reaction C6H6* → cyclo[CCHCHCHCHCH]* + H* on Si-terminated tetragonal WSi2(112); rev-vdW-DF2 (remark: not checked against measurements); reaction energy with each species adsorbed separately: -0.30 eV
hydrogenated amorphous silicon carbonitride (SiCN:H) with 39% H (modelled as Si36N22C28H54), one NO molecule, at one cell's bottleneck, in a ring of 12 Si, 5 C and 7 N atoms, centred 1.37 Å from the nearest atom of the undisturbed glass, closest contact O to H 2.02 Å; r²SCAN+rVV10 (remark: not checked against measurements; the glass is a bond-switching model; the search can miss sites where the gas takes an electron or reacts; the top is approximate, as no saddle converged); gas permeation barrier, taken as the maximum insertion energy along the easiest path through the glass with respect to the free gas: 1.01 eV; diffusion energy barrier ΔE_diff (top of the easiest pathway through the glass, with the lowest-energy site as zero): 1.42 eV; ZPVE contribution to the permeation energy barrier: 0.05 eV
single Ru adatom on clean Ge(100)-p(2×2) with buckled dimers, with any surface reaction taken into account; rev-vdW-DF2 (remark: the same calculation in r2SCAN+rVV10 missed its lab check; an atom lies within the surface; it reacts with the surface, and a lower structure may well be missing); energy gain on adsorption of an isolated atom, E(slab) + E(free atom) − E(adatom/slab): 4.86 eV
Σ59 (553)[1-10] symmetric tilt grain boundary in CsCl-type RhAl; LAK + Landauer transport (remark: the same calculation in r2SCAN missed its lab check on pure metals' clean boundaries); AR: 4.21 fΩ m²; average electron reflection coefficient: 63.1 %; Landauer conductance per unit area: 0.1498 ×10¹⁵ S/m²
RuSi (space group No. 221), cleavage fracture on (111) planes, cleaved between atomic layers 0.84 Å apart, one surface Ru-terminated and the other Si-terminated; r²SCAN; unrelaxed E_sep (opening δ = 0.15 Å): 0.155 J/m2; unrelaxed E_sep (opening δ = 0.3 Å): 0.516 J/m2; unrelaxed E_sep (opening δ = 0.45 Å): 0.971 J/m2; unrelaxed E_sep (opening δ = 0.6 Å): 1.442 J/m2; unrelaxed E_sep (opening δ = 0.8 Å): 2.016 J/m2; unrelaxed E_sep (opening δ = 1.05 Å): 2.637 J/m2
Ti₇Cl₁₆ (space group No. 58); RPBE//rev-vdW-DF2 (remark: not checked against measurements; open d shells are described poorly without a U); enthalpy of formation at 298 K from solid Ti and Cl₂ gas at 1 bar (harmonic approximation): -1.424 eV atom⁻¹
amorphous Si₃N₄ with surface densities of 4.3 NH₂ and 4.3 NH per nm², reaction [C5H7O2]* + Ru(tmm)(CO)3 → [C5H7O2]Ru(tmm)(CO)2* + CO (Ru(tmm)(CO)3 = tricarbonyl(trimethylenemethane)ruthenium) at a full inhibitor layer of acetylacetone (enol) (bound by Hacac + NH2* → C5H7O2* + NH3; 3.4 per nm²), less one molecule per cell,, 10 Pa gas pressure, 1.16 nm² cell; transition-state theory on HSE06-D3(BJ)//r²SCAN+rVV10 (remark: not checked against measurements; an unconfirmed saddle; its edge-sharing tetrahedra may be unusually reactive; one patch of a glass that a learned potential made; the slab has a lower form; with estimated vibrations); Arrhenius activation energy of the surface reaction starting from the adsorbed state at 250 °C: 1.83 eV; log10 of the surface reaction rate constant relative to the adsorbed state, k in s⁻¹, T = 250 °C: -4.2; log k_b (base 10, backward reaction, s⁻¹) at 250 °C: 5.7; log10 γ (γ = reaction probability per collision) at 250 °C: -17.2
initially unpassivated, dimerized silicon (100) in the buckled p(2×2) structure, after adsorbing 1.7 fluorine atoms per nm², 1.18 nm² surface cell; HSE06//r²SCAN+rVV10 (remark: r2SCAN+rVV10 missed its lab check on level shifts); E_VBM − E_vac of the slab: -5.83 eV; lowest empty electronic level of the slab, measured from vacuum: -4.93 eV
aqueous conversion of [LaF3(OH)(H2O)3]⁻ (distorted capped trigonal prismatic, singlet) to [LaF3(OH)(H2O)]⁻ (trigonal bipyramidal, singlet), water gained or lost referenced to the liquid; PBE0-D3(BJ)/SMD//B3LYP-D4 with no outer waters (remark: not checked against measurements); standard Gibbs energy change (ΔG°, 25 °C): -15.7 kJ mol⁻¹
amorphous InGaZnO4 of low density (5.24 g/cm³), O atom (bonded to 1 In, 1 Ga and 1 Zn; 2.76 Å from the defect) at an O vacancy holding one H (charge +1; as H on metal; the missing O was bonded to 1 In, 1 Ga and 1 Zn; nearest metals Ga at 1.6 Å, Zn at 2.1 Å, In at 2.5 Å, Zn at 3.0 Å and In at 3.6 Å); r²SCAN (remark: not checked against measurements; a learned potential made the glass; without the cell's charged background, about 0.2 eV higher per unit of positive charge; with the core hole its sign may differ); initial-state O 1s core-level binding energy shift relative to the O average in the defect-free film: -0.05 eV; initial-state O 1s core-level shift (CLS) from the same atom's binding energy in the pristine structure: 0.12 eV
substrate-free film of 6 cation layers cut parallel to (10-10) from a wurtzite-type AlN crystal (P63mc), 2×1 slab model with a 31 Å² cross section, 2 NH₃ added to each of its two faces; r²SCAN on r²SCAN+rVV10 geometries (remark: not checked against measurements; sensitive to the arrangement of H); absolute vacuum-level difference between the two surfaces: 0.00 eV
clean tungsten (110) surface, reaction HBpin → C6H12BO2* + H* (by C-H scission; HBpin = pinacolborane), 1.13 nm² supercell; r²SCAN+rVV10 (remark: this method missed its lab check on barriers); activation energy from the adsorbed state: 0.60 eV; transition-state energy referenced to the reactants at infinite separation: -1.67 eV
Mo_6 cluster adsorbed on Mo(110), lowest-energy geometry found, no chemical reaction with the support; RPBE (remark: the same calculation in r2SCAN+rVV10 missed its lab check); cluster binding energy per atom vs. separated adatoms on the surface (positive = bound): 0.41 eV; detachment energy of one atom to an isolated adatom: 0.76 eV; excess energy per atom relative to the bulk metal: 0.53 eV; per-atom atomisation energy of the adsorbed cluster into gas-phase atoms, leaving the clean slab: 5.12 eV; splitting energy into 4-atom + 2-atom adsorbed clusters: 0.72 eV; splitting energy into 3-atom + 3-atom adsorbed clusters: 1.00 eV
three-Ga-backed N dangling-bond trap near the Al₂O₃-on-GaN(0001) interface, 1.1 Å into the GaN from interface 2, the N face, (000-1), of GaN against Al2O3, total charge 0, reaction: among the atoms of N• + H2, a step that breaks N-H and forms N-H; HSE (remark: one path at one site in one model; the dangling bond's spin starts on another atom; not checked against measurements); energy of the final state relative to the initial state: 0.00 eV
the gas-phase dissociative ionization e⁻ + VH → V⁺ + H + 2 e⁻; CCSD(T)//ωB97X-D3(BJ) (remark: not checked against measurements); minimum energy thermochemically required for the reaction at 0 K: 9.21 eV
fcc Rh(111) / 7 atomic planes of N-terminated WC-type TaN(0001) / fcc Rh(111) junction, stacking sequence from the bottom, 16:13:16 surface-cell match, coherency strain at most 1%, relative azimuthal rotation of close-packed rows between neighbours 14° then 14°, twin relationship between the leads; r²SCAN (remark: an idealized interface); net Bader charge of the lower Rh normalized to interface area: 3.9 e/nm²; net sheet charge density of the TaN (Bader partitioning): -7.7 e/nm²; electrons lost per unit area by the upper Rh (Bader analysis, negative if gained): 3.9 e/nm²
wurtzite Ga0.75Sc0.25N with In on 16.7% of the cation sites, stress-free, one quasi-random Ga28Sc12In8N48 cell, uniform polarization reversal through the layered hexagonal structure; r²SCAN (remark: not checked against measurements); polarization reversal barrier: 253.8 meV per formula unit; E_reversed − E_initial (dopants fixed in place): 1.5 meV per formula unit; P_s along c (ΔP/2): 117.1 μC cm⁻²
OH-terminated amorphous HfO₂ (6.7 OH nm⁻²), reaction O-H* + HfI4 → O-HfI3* + HI at a full inhibitor layer of aniline (bound by aniline + OH* → C6H6N* + H2O; 4.2 per nm²), less one molecule per cell,, 1.19 nm² supercell; r²SCAN+rVV10 (remark: one patch of a glass that a learned potential made); transition-state Bader charge of the reacting H atom: 0.13 e; transition-state Bader charge of the reacting Hf atom: 2.28 e; transition-state Bader charge of the reacting I atom: -0.11 e
gaseous Nb(NtBu)(NEt2)2, name: (tert-butylimido)bis(diethylamido)niobium; ωB97X-D3(BJ); center-to-ligand d_min(Nb–N): 1.755 angstrom; max. central atom-ligand distance d(Nb-N): 2.003 angstrom; smallest N–Nb–N bond angle: 112 degrees; largest ∠N–Nb–N: 128 degrees
Al (space group No. 225), Cu-F complex (substitutional Cu and off-center substitutional F on two Al sites), 108-atom host supercell; r²SCAN; d(Cu–F) in the lowest-energy structure found: 2.40 angstrom
gas-phase reaction [AgI]2 → 2 AgI; ωB97M(2)//PBE0-D3(BJ) (remark: not checked against measurements); enthalpy of dissociation at 298 K: 200.7 kJ mol⁻¹
decomposition of chemisorbed OH into hydrogen and oxygen adatoms on Ru(10-15) pre-covered with 8.9 oxygen atoms per nm², surface cell area 1.35 nm²; rev-vdW-DF2 (remark: the barrier may be too high, as the path starts above the reactants' lowest state; the layer rearranges into a higher form than its reference, and a lower one may exist; the search may have missed a lower arrangement of the layer); O–H distance in the transition state, breaking bond: 1.38 angstrom; TS imaginary mode frequency with a frozen slab (absolute value): 1311 1/cm; Bader charge on the adsorbate in the transition state (net): -0.67 e; E_ZPE(TS) − E_ZPE(IS): -0.20 eV
Zr(NMe2)4 adsorbed on bare Cu(111), 0.67 intact molecules per nm²; r²SCAN+rVV10 (remark: this method missed its lab check); adsorption energy, negative when adsorption is favourable: -2.12 eV
HfSiO₄ (space group No. 141), complex formed by a fluorine-on-oxygen substitution and an oxygen-site vacancy, q = -2, point group Cs; HSE06 at r²SCAN's lattice; shortest F–Hf bond length at the defect: 2.069 angstrom
the aqueous cleavage of the Sn-O bond of Sn(CH3)(OH)2-OSn(OH)2CH3 (a cluster model of a tin-oxo resist) by OH⁻, 3 further explicit waters, etchant at 1 mol/L, hydrolysis; B3LYP-D4/C-PCM (remark: this method missed its lab check; rough, as its top isn't a saddle; the metal has fewer neighbors than in many solids, so may react far more easily than its film; the metal may hold too few waters; ωB97M-V's barriers on metals are below measured ones; forms with a further bridge, which can be much lower, were left out); G(top) − G(bottom) at 25 °C for the two points that set the ωB97M-V barrier: 26.8 kJ mol⁻¹
TiI₄(ads) → TiI₃(ads) + I(ads) on Al-terminated γ-TiAl(110); harmonic transition-state theory on rev-vdW-DF2 (remark: this method missed its lab check on barriers; DFT didn't follow the whole path); log10 of the backward rate constant in site⁻¹ s⁻¹ at 300 °C and unit coverages: -1.9; log10 of the reactive sticking probability at 300 °C: 0.0
wurtzite BeO (space group No. 186), germanium-on-beryllium substitution; G₀W₀@r²SCAN + r²SCAN relaxation energies (remark: not converged with the cell's size; an unsure finite-size correction; a charge may not be stable; the host's gap may be too narrow; not checked against measurements); ε(3−/4−) − E_v: 9.35 eV
initially bare MgO(100), after adsorbing 8.5 HBr per nm², 1.41 nm² cell; r²SCAN+rVV10 (remark: a rebuilt layer, which a real surface needn't reach; from a provisional projection); mean ICOHP per Br–Mg bond for added Br coordinated to 2 Mg and lying more than 0.6 Å below at least one of them: -1.31 eV; average ICOBI(Br–Mg) (added Br bound to 2 Mg, one or more of which sit over 0.6 Å above it): 0.19
amorphous In₂O₃, O atom (bonded to 3 In; to 4 In without the defect; 2.83 Å from the defect) at an O vacancy (charge +2; the missing O was bonded to 4 In; nearest metals In at 2.2 Å, In at 2.3 Å, In at 2.3 Å, In at 2.7 Å and In at 3.6 Å); HSE06 on r²SCAN geometries (remark: such values missed their lab check; a learned potential made the glass; includes a lasting rearrangement of the glass); ¹⁷O NMR quadrupolar coupling parameter C_Q: 5.63 MHz
elementary step CH₃CH(C)NCHCNCCH₂* + O* → CH₃CH(C)NCHCNCCH* + OH* on Ni(111); rev-vdW-DF2 (remark: this method missed its lab check); activation barrier from reactants adsorbed at infinite separation: 0.93 eV
a-In–Ga–Zn–O with cation ratio In:Ga:Zn = 10:1:1, In atom (bonded to 6 O; 3.54 Å from the defect) at an O vacancy (charge +2; the missing O was bonded to 4 In; nearest metals In at 2.3 Å, In at 2.4 Å, In at 2.4 Å, In at 2.8 Å and In at 3.4 Å); LAK on r²SCAN geometries (remark: such values missed their lab check, which had only other elements; a learned potential made the glass; the sign means little, as η is near 1); ¹¹⁵In NQCC (C_Q): -115 MHz
a free-standing (110) film of 8 cation layers cut from zinc blende (F-43m) GaN, indexed on a 4.5 × 4.5 × 4.5 Å cell, bare; r²SCAN+rVV10 (remark: this method missed its lab check); cation layer 1–2 spacing change vs. bulk (layer 1 at surface, avg. of both sides): -15.8 %; cation layer 2–3 spacing change vs. bulk (layer 1 at surface, avg. of both sides): 3.9 %; cation layer 3–4 spacing change vs. bulk (layer 1 at surface, avg. of both sides): -1.4 %; cation layer 4–5 spacing change vs. bulk (layer 1 at surface, avg. of both sides): 0.8 %